First-principles data

Li3ClI2 (space group Imm2), +0.75% biaxial strain in the (001) plane | r²SCAN | maximum first-shell bond length around lithium: 2.469 Å | strain along the (001) plane normal: -1.153 %
RbLiCd3O4 (space group Cm, #8), -0.5% uniaxial deformation along [010] | HSE | maximum first-shell bond length around lithium: 2.120 Å | strain averaged over the two transverse directions: 0.211 %
LiYCl4 (space group C2/m, #12), +2% uniaxial deformation along [010] | HSE06+D3 | maximum first-shell bond length around lithium: 2.649 Å | strain averaged over the two transverse directions: -0.542 %
anticotunnite Li2O, biaxially strained by -2.4% in the (001) plane | r²SCAN | maximum first-shell bond length around lithium: 2.021 Å | strain along the (001) plane normal: 1.130 %
CsLiCu2Br4 (space group I222), -1% uniaxial strain along [100] | r²SCAN | maximum first-shell bond length around lithium: 2.547 Å | strain averaged over the two transverse directions: 0.391 %
K2Li2ThO4 (space group C2/m, #12), biaxially strained by -2.25% in the (001) plane | GGA-PBEsol | maximum first-shell bond length around lithium: 2.094 Å
Li2Ga2Se3Te (space group C2, #5), biaxially strained by -1% in the (010) plane | r²SCAN | maximum first-shell bond length around lithium: 2.736 Å | strain along the (010) plane normal: 1.038 %
Li3Cl2At (space group Imm2, #44), biaxially strained by +2.4% in the (001) plane | r²SCAN | maximum first-shell bond length around lithium: 2.424 Å | strain along the (001) plane normal: -4.548 %
Li2MgBr4 (space group Cmmm, #65) | HSE | maximum first-shell bond length around lithium: 2.764 Å
RbLiCdO2 (space group C2/m), +1% biaxial strain in the (001) plane | r²SCAN | maximum first-shell bond length around lithium: 2.105 Å | strain along the (001) plane normal: -0.844 %
Li2SiS3 (space group Cmc21) | r²SCAN | maximum first-shell bond length around lithium: 2.519 Å